Formula; Space group; System; Method; Remark; Result; expt.
Ta2Si3C5; P3m1; boron on the carbon site (site 5 of 5), 20% B; PBEsol; doubtful; DOS near EF (about ±0.4 eV) 0.297 states/eV per atom; -
WRu3O8; Pmmm; neutral oxygen vacancy defect (site 2 of 4), 24-atom cell; PBEsol; doubtful: the cells may differ in a second way, such as a distortion that only some of them made, so their differences needn't come from the stated change; DOS near EF (about ±0.4 eV) 0.729 states/eV per atom; -
SnCdSeTe; R3m; Sb substituting for Sn, 1 in 7; rVV10; -; DOS near EF (about ±0.4 eV) 0.206 states/eV per atom; -
C15 HfZn2; Fd-3m; gold on the zinc site, 1 in 16; PBEsol; -; DOS near EF (about ±0.4 eV) 0.898 states/eV per atom; -
Hf2TiC3; P-3m1; niobium on the titanium site, 1 in 4; r2SCAN+rVV10; -; DOS near EF (about ±0.4 eV) 0.154 states/eV per atom; -
Sc3AlN; Pm-3m; neutral nitrogen vacancy defect, 40-atom cell; PBEsol; -; DOS near EF (about ±0.4 eV) 0.529 states/eV per atom; -
Zr5Al2C3; R-3m; Ta substituting for Zr (site 1 of 3), 20% Ta; optB86b-vdW; -; DOS near EF (about ±0.4 eV) 0.346 states/eV per atom; -
fcc Y; Fm-3m; -; r2SCAN; -; "DOS near EF (about ±0.4 eV) 1.655 states/eV per atom; Hill Young's modulus EH 45.75 GPa; elastic stiffness constant C11 50.12 GPa; elastic stiffness constant C12 31.90 GPa; elastic stiffness constant C44 27.31 GPa"; Y (P63/mmc): Young's modulus 66.3 GPa (derived from other measured elastic data)
monoclinic BaBiO3; C2/m; neutral carbon at an interstitial site, 30-atom cell; r2SCAN; -; DOS near EF (about ±0.4 eV) 0.025 states/eV per atom; -
CaHfIrZn; F-43m; -; PBEsol; -; DOS near EF (about ±0.4 eV) 0.555 states/eV per atom; -
costibite CoSbS; -; gallium on the cobalt site, 1 in 8; r2SCAN; doubtful: the average over energy may be far from the value at the Fermi level itself, and can even change the other way; DOS near EF (about ±0.4 eV) 0.195 states/eV per atom; -
Zr2Ti2CN3; R-3m; hydrogen on the nitrogen site (next to 3 Ti and 3 Zr), 1 in 12; r2SCAN; -; DOS near EF (about ±0.4 eV) 0.322 states/eV per atom; -
Ti3InN4; Pm-3m; -; PBEsol; -; DOS near EF (about ±0.4 eV) 0.457 states/eV per atom; -
HgBa2CuO4; P4/mmm; neutral oxygen vacancy defect (5-fold site), 32-atom cell; LDA; -; DOS near EF (about ±0.4 eV) 0.124 states/eV per atom; -
Nb3Ga2; P4/mbm; -; r2SCAN; -; DOS near EF (about ±0.4 eV) 0.391 states/eV per atom; -
4H-Ag; P63/mmc; neutral vacancy (site 2 of 2), 36-atom cell; SCC-DFTB (tight binding); -; DOS near EF (about ±0.4 eV) 0.347 states/eV per atom; -
fluorite-type Al2Cu; -; neutral copper vacancy defect, 24-atom cell; PBEsol; -; DOS near EF (about ±0.4 eV) 0.299 states/eV per atom; -
epsilon-TaN; P-62m; neutral tantalum vacancy defect (3-fold site), 36-atom cell; PBE; -; DOS near EF (about ±0.4 eV) 0.213 states/eV per atom; -
MoVS2Te2; P3m1; neutral antisite molybdenum on the vanadium sublattice, 24-atom cell; LDA; doubtful; "DOS near EF (about ±0.4 eV) 0.371 states/eV per atom; degree of spin polarisation around EF -12.85 %"; -
Zr2Ti3N5; R-3m; O substituting for N (next to 6 Ti), 5% O; r2SCAN; -; DOS near EF (about ±0.4 eV) 0.379 states/eV per atom; -
HfNbSnS6; P3m1; zirconium on the hafnium site, 1 in 4; LDA; -; DOS near EF (about ±0.4 eV) 0.262 states/eV per atom; -
TaSiC2; P3m1; -; AM05; doubtful; DOS near EF (about ±0.4 eV) 0.187 states/eV per atom; -
Mo6PtAl; Pm-3; gallium on the platinum site, 1 in 4; PBEsol; -; DOS near EF (about ±0.4 eV) 0.652 states/eV per atom; -
CaScPt4; F-43m; neutral antisite platinum on the scandium sublattice, 24-atom cell; SCAN; -; DOS near EF (about ±0.4 eV) 0.614 states/eV per atom; -